Calculated properties

zircon-type HfSiO4, interstitial Sb (Sb_i) diffusion, path: the lowest for long-range travel along one line, charge +3 | DFT-r2SCAN (remark: a rival form or path lies close; not checked against measurements) | activation energy for migration under hydrostatic strain, volume change -1.5% 1.753 eV | activation energy for migration under hydrostatic strain, volume change +1.5% 1.870 eV | diffusion barrier at -2% equibiaxial strain in the (001) plane 1.692 eV | migration energy at -1% strain under uniaxial stress along [100], most favorable orientation 1.811 eV | migration energy at +1% strain under uniaxial stress along [100], most favorable orientation 1.846 eV
θ-Al2O3 (C2/m), interstitial Zn (Zn_i) diffusion, path: the lowest for long-range travel along one line, charge 0 | DFT-r2SCAN (remark: a rival form or path lies close; not checked against measurements) | activation energy for migration under hydrostatic strain, volume change -1.5% 0.576 eV | activation energy for migration under hydrostatic strain, volume change +1.5% 0.402 eV | diffusion barrier at -2% equibiaxial strain in the (001) plane 0.625 eV | diffusion barrier at +2% equibiaxial strain in the (001) plane 0.361 eV | activation energy for migration with uniaxial stress along [100] giving -1% strain 0.524 eV | activation energy for migration with uniaxial stress along [100] giving +1% strain 0.446 eV